Computed values

gas-phase reaction Si(CH3)3(N(CH3)2) + SiF(OSiH3)3 → SiF(CH3)3 + Si(OSiH3)3(N(CH3)2), second reactant: a molecular model of a fluoride; surface modeled: silica by ωB97M-V//ωB97X-D3(BJ) (remark: not checked against measurements) → activation enthalpy at 298 K (from separated reactants, singlet path) 64.8 kJ/mol
bare Si(001)-2×1, band of the Ge-Si stretch of SiH bonded to two Cl and Ge (mixed with the motion of the slab's own bonds; one mode per cell) at the reacting site after the step SiH2Cl2(g) → SiHCl2* + H* (at the two atoms of one dimer (bare Si and bare Ge)), A_cell = 2.4 nm² by PBEsol (remark: the product may have lower forms) → harmonic wavenumber 348 cm-1
hydroxylated alpha-phase Al2O3 (0001) with 15.3 × 10¹⁴ bridging OH groups per cm², Al atom (bonded to F and 2 C, and to O of the surface) of intact adsorbed AlMe2F, adsorbed at an areal density of 0.73/nm² by r2SCAN ΔSCF on r2SCAN+rVV10 geometries (remark: not checked against measurements) → core-level Al 2p3/2 binding-energy shift (relative to Al bonded to F and 2 C in gaseous AlMe2F) -2.77 eV, initial-state part of the Al 2p3/2 shift (relative to Al bonded to F and 2 C in gaseous AlMe2F) -1.54 eV, final-state (screening) part of the Al 2p3/2 shift (relative to Al bonded to F and 2 C in gaseous AlMe2F) -1.23 eV
TiN(100), bare before modification, with each of 8.4 N per nm² replaced by 3 F, removal of one surface atom as NF3(g), A = 0.71 nm² per surface cell by RPBE//r2SCAN+rVV10 (remark: not checked against measurements; a rebuilt layer, which a real surface needn't reach; an upper bound) → removal energy (at the easiest site found, with any ligands taken from the surface) 14.93 eV
third transition state in the aqueous cleavage of the Ge-Cl bond of Ge(OH)3-Cl by H3PO4, 3 further explicit waters, etchant at 1 mol/L, associative path; at this point: Ge-Cl breaks and H transfer by ωB97M-V/SMD//B3LYP-D4 → Ge-Cl Wiberg bond order (bond to the leaving group) 0.46, intrinsic atomic orbital charge on the central Ge 1.67 e, intrinsic atomic orbital charge on the leaving Cl -0.53 e
amorphous InGaZnO4 (cooled at 270 K/ps), Ga atom (neighbours O at 1.78, 1.84, 1.92 and 1.93 Å; nearest metal Ga at 2.73 Å; 2.01 Å from the defect) at an O vacancy (charge +2; the missing O was bonded to 1 Ga and 2 Zn; nearest metals Ga at 2.0 Å, Ga at 3.0 Å, Zn at 3.0 Å, Zn at 3.0 Å and Ga at 3.1 Å) by r2SCAN (remark: such values missed their lab check; a learned potential made the glass; includes a lasting rearrangement of the glass) → quadrupole coupling C_Q of ⁷¹Ga 27.2 MHz, field-gradient asymmetry η 0.68
formation of SiH3SiH2* and HF* from Si2H6* and F* on the Si-terminated (011) facet of PtSi (unit cell with b < a < c) by harmonic transition-state theory on r2SCAN+rVV10//rev-vdW-DF2 (remark: the same calculation in rev-vdW-DF2 missed its lab check on barriers; only an estimate, as no saddle converged) → log10 of the forward rate constant in s⁻¹ (200 °C, per site at unit coverages) 1.4, log10 of the forward rate constant in s⁻¹ (300 °C, per site at unit coverages) 3.2, log10 of the forward rate constant in s⁻¹ (400 °C, per site at unit coverages) 4.5, log10 of the backward rate constant in s⁻¹ (300 °C, per site at unit coverages) 10.9
initially clean bixbyite In2O3(111) with 10.1 O atoms per nm² each replaced by 2 F, reaction O(surface) + F2(g) → 2 F(surface) + 1/2 O2(g), A = 1.78 nm² per surface cell by HSE06//r2SCAN+rVV10 (remark: not checked against measurements; a rebuilt layer, which a real surface needn't reach) → mean reaction energy (from zero up to this coverage) -4.40 eV
decomposition of surface-bound MoOF3 to surface-bound MoOF2 and F on Mo(110) with 10.7 coadsorbed O atoms per nm², lateral cell area: 1.12 nm² by optB88-vdW//rev-vdW-DF2 (remark: the same calculation in rev-vdW-DF2 missed its lab check on clean surfaces' barriers; the layer has a lower arrangement that the search missed; the layer rearranges into a higher form than its reference, and a lower one may exist; the clean surface was searched harder than the layer) → energy of the transition state less that on the clean surface, both relative to the gas 1.98 eV
rhodium cluster containing 4 atoms, supported on iridium(111), lowest-lying isomer found, unreacted with the support by RPBE (remark: the same calculation in r2SCAN+rVV10 missed its lab check; a larger cell may hold a lower, longer shape) → binding energy per atom against isolated adatoms (positive if bound) 0.37 eV, energy to detach one atom as an isolated adatom 0.49 eV, energy per atom relative to the bulk metal 0.65 eV, binding energy per atom against free atoms (positive if bound) 4.34 eV, energy to split into adsorbed clusters of 2 and 2 atoms 0.73 eV
a regular Si-O bond near the interface of amorphous ZrO2 on amorphous SiO2, 1.4 Å into the amorphous SiO2 from interface 1, total charge 0, reaction: Si-O + H2 → Si-H + H-O by RPBE (remark: one path at one site in one model; not checked against measurements) → forward barrier 3.87 eV
Si-terminated TiSi(210) (unit cell with b < c < a) with an adsorbed layer of CH, lateral cell area: 0.97 nm² by optB88-vdW//rev-vdW-DF2 (remark: not checked against measurements) → mean formation energy per adsorbate (1.0 per nm², against CH4(g) and H2(g)) 1.17 eV, mean formation energy per adsorbate (4.1 per nm², against CH4(g) and H2(g)) 1.23 eV, mean formation energy per adsorbate (6.2 per nm², against CH4(g) and H2(g)) 1.34 eV, mean formation energy per adsorbate (8.2 per nm², against CH4(g) and H2(g)) 1.42 eV, mean formation energy per adsorbate (10.3 per nm², against CH4(g) and H2(g)) 1.49 eV, mean formation energy per adsorbate (12.3 per nm², against CH4(g) and H2(g)) 1.61 eV
a shorted capacitor of tetragonal (P4mm) PbTiO3 (001) between SrO-ended SrRuO3(001) electrodes, 17 cation planes thick, ending in TiO2, at -3% biaxial strain, cubic perovskite SrRuO3 strained to fit the film, abrupt single-domain model, planes counted from the interface that the polarization points away from by r2SCAN+rVV10 (remark: not checked against measurements) → out-of-plane polar cation-anion offset in cation plane 1 0.42 Å, out-of-plane polar cation-anion offset in cation plane 2 0.47 Å, out-of-plane polar cation-anion offset in cation plane 3 0.39 Å, out-of-plane polar cation-anion offset in cation plane 4 0.48 Å, out-of-plane polar cation-anion offset in cation plane 5 0.39 Å, out-of-plane polar cation-anion offset in cation plane 6 0.47 Å
Au adatom on a freestanding 1T-phase HfS2 monolayer by HSE06 → most stable charge with Fermi level in mid gap 1 e, highest stable charge 1 e, lowest stable charge -1 e
aqueous oxidation of the Ge-Si bond of GeH2-Si on an edge of a ten-atom cage cut from silicon and capped with H, as on a (100) face, with Si elsewhere (a cluster model of SiGe) by HO2⁻, 3 extra explicit H2O, [etchant] = 1 M, multistep oxidation pathway by LC-ωPBE-D3(BJ)/SMD//B3LYP-D4 (remark: this method missed its lab check; the change with temperature is unreliable; ωB97M-V's barriers for Ge and SiGe are far above those from measured etch rates) → log10 of the Eyring rate per bond in s⁻¹ (80 °C, 1 mol/L of etchant) -2.3
Si–O bond cleavage in Si(OH)3-OSiH3 (a cluster model of SiO2) by aqueous F⁻ in the presence of NH4⁺, 3 more waters included explicitly, 1 mol dm⁻³ etchant with its components already associated, proceeds associatively by ωB97M-V/SMD//B3LYP-D4 (remark: this method missed its lab check) → Gibbs energy of the reactant complex relative to the separated reactants (25 °C) 8.9 kJ/mol, Gibbs energy of the first transition state relative to the separated reactants (Si-F forms, 25 °C) 35.7 kJ/mol, Gibbs energy of the intermediate relative to the separated reactants (adduct, 25 °C) 17.3 kJ/mol, Gibbs energy of the second transition state relative to the separated reactants (Si-O breaks, 25 °C) 59.9 kJ/mol, Gibbs energy of the product complex relative to the separated reactants (25 °C) 31.4 kJ/mol